| crystal | system | theory | remark | E⁰ vs. standard hydrogen electrode [V] |
|---|---|---|---|---|
| aqueous half-reaction [Cu(C3H6NO2)(H2O)3]⁺ + e⁻ ⇌ [Cu(C3H6NO2)(H2O)] + 2 H2O | ligand, in any protonation state: L-alaninate | ωB97M-V/SMD//B3LYP-D4 with 12 explicit outer waters | the method's mean absolute error on like measurements is 0.19 V | -0.11 |
| aqueous half-reaction [MoOCl(OH)2(H2O)2] + e⁻ ⇌ [MoCl(OH)4(H2O)]⁻ | - | ωB97M-V/C-PCM//B3LYP-D4 with no outer waters and a literature proton hydration energy | the same calculation in ωB97M-V/SMD missed its lab check | -0.39 |
| aqueous half-reaction [Cu(C5H5N)(H2O)4]²⁺ + e⁻ ⇌ [Cu(C5H5N)(H2O)2]⁺ + 2 H2O | ligand, in any protonation state: pyridine | PBE0-D3(BJ)/SMD//B3LYP-D4 with 12 explicit outer waters | the method's mean absolute error on like measurements is 0.19 V | 0.28 |
| aqueous half-reaction [WO2(OH)2(H2O)2] + H⁺ + e⁻ ⇌ [WO(OH)3(H2O)2] | - | PBE0-D3(BJ)/SMD//B3LYP-D4 with 12 explicit outer waters | the method's mean absolute error on like measurements is 0.19 V | -0.46 |
| aqueous half-reaction [Ru(HO2)2(H2O)4]²⁺ + e⁻ ⇌ [Ru(HO2)2(H2O)4]⁺ | ligand, in any protonation state: peroxide | r2SCAN-D4/SMD//B3LYP-D4 with 12 explicit outer waters | the method's mean absolute error on like measurements is 0.30 V | 0.72 |
| coupled transfer of 2 e⁻ and 2 H⁺ to the [As(HPO₄)(OH)₄]⁻ anion in water to form [As(HPO₄)(OH)₂]⁻ plus 2 H₂O | ligand, in any protonation state: phosphate | ωB97M-V/SMD//B3LYP-D4 with 12 explicit outer waters plus a DLPNO-CCSD(T) correction found without them | the method's mean absolute error on like measurements is 0.09 V | 0.74 |
| the aqueous half-reaction [AsO3(OH)]²⁻ + 2 H⁺ + 2 e⁻ ⇌ [AsO2(OH)]²⁻ + H2O | - | ωB97M-V/C-PCM//B3LYP-D4 with no outer waters | the same calculation in ωB97M-V/SMD missed its lab check | 0.03 |
| aqueous half-reaction [MoO2F3(OH)]²⁻ + H⁺ + e⁻ ⇌ [MoOF3(OH)2]²⁻ | - | PBE0-D3(BJ)/SMD//B3LYP-D4 with no outer waters | the same calculation in ωB97M-V/SMD missed its lab check; the method's mean absolute error on like measurements is 0.38 V | 0.15 |
| aqueous half-reaction [RuF2(H2O)4]²⁺ + e⁻ ⇌ [RuF2(H2O)4]⁺ | - | ωB97M-V/SMD//B3LYP-D4 with 12 explicit outer waters | the method's mean absolute error on like measurements is 0.19 V; a structure keeps a stray imaginary mode | 1.48 |
| aqueous half-reaction [MoOF4(HF)] + H⁺ + e⁻ ⇌ [MoF5(H2O)] | - | ωB97M-V/C-PCM//B3LYP-D4 with no outer waters | the same calculation in ωB97M-V/SMD missed its lab check | 0.46 |
| half-reaction [VO₂(H₂O)₄]⁺(aq) + H⁺(aq) + e⁻ → [VO(OH)(H₂O)₄]⁺(aq) | - | PBE0-D3(BJ)/SMD//B3LYP-D4 with 12 explicit outer waters | the method's mean absolute error on like measurements is 0.19 V | 0.99 |
| the aqueous half-reaction [Fe(NH2OH)(H2O)5]³⁺ + e⁻ ⇌ [Fe(NH2OH)(H2O)5]²⁺ | ligand, in any protonation state: hydroxylamine | ωB97M-V/SMD//B3LYP-D4 with no outer waters and a literature proton hydration energy | this method missed its lab check; the method's mean absolute error on like measurements is 0.49 V | 1.58 |
| one-electron reduction of [NiCl₂(H₂O)₄]⁺ to [NiCl₂(H₂O)₄] in aqueous solution | - | PBE0-D3(BJ)/SMD//B3LYP-D4 with 12 explicit outer waters | the method's mean absolute error on like measurements is 0.19 V | 2.39 |
| aqueous half-reaction [PtCl2(OH)2(H2O)2] + 2 H⁺ + 2 e⁻ ⇌ [PtCl2(H2O)2] + 2 H2O | - | ωB97M-V/SMD//B3LYP-D4 with 12 explicit outer waters plus a DLPNO-CCSD(T) correction found without them | the method's mean absolute error on like measurements is 0.09 V | 1.11 |
| the aqueous half-reaction [Cu(CHO2)(H2O)5]⁺ + e⁻ ⇌ [Cu(CHO2)(H2O)2] + 3 H2O | ligand, in any protonation state: formate | PBE0-D3(BJ)/SMD//B3LYP-D4 with no outer waters and a literature proton hydration energy | the same calculation in ωB97M-V/SMD missed its lab check; the method's mean absolute error on like measurements is 0.38 V | 0.40 |
| the aqueous half-reaction [SnF4(H2O)2] + 2 e⁻ ⇌ [SnF4]²⁻ + 2 H2O | - | PBE0-D3(BJ)/SMD//B3LYP-D4 with 12 explicit outer waters | the method's mean absolute error on like measurements is 0.19 V | -0.07 |
| aqueous half-reaction [Cu(NH3)(H2O)4]²⁺ + e⁻ ⇌ [Cu(NH3)(H2O)2]⁺ + 2 H2O | - | ωB97M-V/SMD//B3LYP-D4 with 12 explicit outer waters | the method's mean absolute error on like measurements is 0.19 V | 0.14 |
| aqueous half-reaction [MoO3F(H2O)]⁻ + H2O + e⁻ ⇌ [MoOF(OH)4]²⁻ | - | LC-ωPBE-D3(BJ)/SMD//B3LYP-D4 with no outer waters and a literature proton hydration energy | the same calculation in ωB97M-V/SMD missed its lab check; the method's mean absolute error on like measurements is 0.44 V | -0.86 |
| aqueous half-reaction [VO(OH)2(H2O)2] + H2O + H⁺ + e⁻ ⇌ [V(OH)3(H2O)3] | - | ωB97M-V/SMD//B3LYP-D4 with 12 explicit outer waters | the method's mean absolute error on like measurements is 0.19 V | 0.53 |
| the aqueous half-reaction [AsO(OH)3] + 2 e⁻ ⇌ [AsO2(OH)]²⁻ + H2O | - | ωB97M-V/SMD//B3LYP-D4 with 12 explicit outer waters | the method's mean absolute error on like measurements is 0.19 V | -0.25 |
| aqueous half-reaction [MoO4]²⁻ + 2 H2O + H⁺ + e⁻ ⇌ [MoO(OH)5]²⁻ | - | PBE0-D3(BJ)/SMD//B3LYP-D4 with no outer waters | the same calculation in ωB97M-V/SMD missed its lab check; the method's mean absolute error on like measurements is 0.38 V | -1.11 |
| the aqueous half-reaction [AsO2(OH)2]⁻ + 2 H⁺ + 2 e⁻ ⇌ [AsO(OH)2]⁻ + H2O | - | DLPNO-CCSD(T)/CBS//B3LYP-D4 plus ωB97M-V/SMD solvation with no outer waters | the same calculation in ωB97M-V/SMD missed its lab check; the method's mean absolute error on like measurements is 0.29 V | 0.37 |
| aqueous half-reaction [Cu(OH)(H2O)5]⁺ + e⁻ ⇌ [Cu(OH)(H2O)] + 4 H2O | - | LC-ωPBE-D3(BJ)/SMD//B3LYP-D4 with no outer waters and a literature proton hydration energy | the same calculation in ωB97M-V/SMD missed its lab check; the method's mean absolute error on like measurements is 0.44 V | 0.73 |
| aqueous half-reaction [IrCl2(H2O)4]²⁺ + e⁻ ⇌ [IrCl2(H2O)4]⁺ | - | PBE0-D3(BJ)/SMD//B3LYP-D4 with no outer waters and a literature proton hydration energy | the same calculation in ωB97M-V/SMD missed its lab check; the method's mean absolute error on like measurements is 0.38 V | 2.04 |
| the aqueous half-reaction [SnCl3(OH)2(H2O)]⁻ + 2 H⁺ + 2 e⁻ ⇌ [SnCl3]⁻ + 3 H2O | - | ωB97M-V/SMD//B3LYP-D4 with no outer waters | this method missed its lab check; the method's mean absolute error on like measurements is 0.49 V | 0.47 |
| aqueous half-reaction [RuO4] + e⁻ ⇌ [RuO4]⁻ | - | LC-ωPBE-D3(BJ)/SMD//B3LYP-D4 with no outer waters and a literature proton hydration energy | the same calculation in ωB97M-V/SMD missed its lab check; the method's mean absolute error on like measurements is 0.44 V | 1.36 |
| one-electron reduction of [RuF₃(H₂O)₃]⁺ to [RuF₃(H₂O)₃] in aqueous solution | - | ωB97M-V/SMD//B3LYP-D4 with no outer waters and a literature proton hydration energy | this method missed its lab check; the method's mean absolute error on like measurements is 0.49 V | 1.43 |
| aqueous half-reaction [Ce(HO2)2(H2O)5]²⁺ + e⁻ ⇌ [Ce(HO2)2(H2O)5]⁺ | ligand, in any protonation state: peroxide | ωB97M-V/C-PCM//B3LYP-D4 with no outer waters and a literature proton hydration energy | the same calculation in ωB97M-V/SMD missed its lab check | 1.57 |
| aqueous half-reaction [Cu(C3H3NS)(H2O)5]²⁺ + e⁻ ⇌ [Cu(C3H3NS)(H2O)3]⁺ + 2 H2O | ligand, in any protonation state: thiazole | ωB97M-V/SMD//B3LYP-D4 with 12 explicit outer waters | the method's mean absolute error on like measurements is 0.19 V | 0.31 |
| aqueous half-reaction [Ru(NH3)2(H2O)4]³⁺ + e⁻ ⇌ [Ru(NH3)2(H2O)4]²⁺ | - | r2SCAN-D4/SMD//B3LYP-D4 with 12 explicit outer waters | the method's mean absolute error on like measurements is 0.30 V | -0.18 |
| aqueous half-reaction [Ru(NH3)(H2O)5]³⁺ + e⁻ ⇌ [Ru(NH3)(H2O)5]²⁺ | - | r2SCAN-D4/SMD//B3LYP-D4 with no outer waters and a literature proton hydration energy | the same calculation in ωB97M-V/SMD missed its lab check; the method's mean absolute error on like measurements is 0.26 V | 0.36 |
| aqueous half-reaction [MoO2F(OH)(H2O)2] + e⁻ ⇌ [MoOF(OH)3]⁻ + H2O | - | ωB97M-V/SMD//B3LYP-D4 with no outer waters and a literature proton hydration energy | this method missed its lab check; the method's mean absolute error on like measurements is 0.49 V | 0.25 |